DFT results

## YPtGa [No. 62]
r²SCAN results
calculated band gap: 0.00 eV

## (111) NaCl-type VH surface
r²SCAN results
workfunction: 4.57 eV

## ThIrSi [No. 129]
PBE results
formation enthalpy: -0.88 eV per atom

## CaZr4Pt3 [No. 63]
a learned potential, which relaxed it where DFT didn't results
volume of the structure optimised with an ML potential alone: 20.17 Å3/atom
formation energy of the structure optimised solely with a machine-learnt potential: -0.751 eV per atom
energy above hull after MLIP-only relaxation: 98 meV atom⁻¹

## LuAuIn [No. 189]
r2SCAN+rVV10 results
magnetic moment per atom: 0.00 μB/atom

## ThZrO4 [No. 166]
r²SCAN results
mass density: 8.36 g/cm³
decomposition energy (negative if stable): 114 meV atom⁻¹

## knock-on displacement of Hg in GaP at a strain of −1.72%
VASP (LDA) results
minimum recoil energy for displacement: 11.4 eV
electron threshold energy for knock-on displacement: 641 keV
vacancy–interstitial pair formation energy: 5.01 eV
Ω_rel (pair): -6.63 Å3

## Rb2CaHf11N16 [No. 12]
r²SCAN results
magnetic moment per atom: 0.00 μB/atom

## PrIrGe [No. 129]
r²SCAN results
mass density: 10.46 g/cm³
decomposition energy (negative if stable): 32 meV atom⁻¹
N(EF): 0.38 per eV per atom

## PbCdI3 [No. 164]
r2SCAN+rVV10 results
mean atomic volume: 40.4 Å3/atom

## Na2ThAs2 [No. 194]
r²SCAN results
mass density: 5.39 g/cm³
decomposition energy (negative if stable): 120 meV atom⁻¹
cohesion energy: 3.70 eV per atom

## thallium-doped SnS with a dopant concentration of 10^18.8 cm⁻³, grown at 350 °C and anion share 1
HSE (33% exact exchange) defect energies in mass action results
log10 hole carrier concentration (cm-3): 18.82
base-10 logarithm of the compensating charge per cubic centimeter: 13.67
log₁₀ of the solubility C_sol in cm⁻³: 19.17
chemical potential excess over saturation: -0.0918 eV

## (11-23) Hf2RhAl3 surface [No. 166]
r2SCAN+rVV10 results
surface energy: 2.22 J/m2

## Th3WN6 [No. 166]
r²SCAN results
magnetic moment per atom: 0.00 μB/atom

## KCaP [No. 62]
HSE06 results
calculated band gap: 2.70 eV

## Sc3OsPt2Sn3 [P-62m]
r²SCAN results
mass density: 10.32 g/cm³
decomposition energy (negative if stable): 4 meV atom⁻¹
cohesion energy: 5.45 eV per atom
N(EF): 0.33 per eV per atom